DFT results

Compound & Symmetry & System & Theory & Result \\
\hline
Ca$_{4}$Au & Pm-3m & fixed Ca$_{4}$Ni cell & r²SCAN-L & density of states within about 0.2 eV of the Fermi level 0.925 states/eV per atom \\
Pd$_{3}$FeZn$_{2}$ & P4/mmm & - & LDA & density of states within about 0.2 eV of the Fermi level 0.455 states/eV per atom; spin polarisation near the Fermi level -45.40 %; largest spin moment on one atom 2.828 μB \\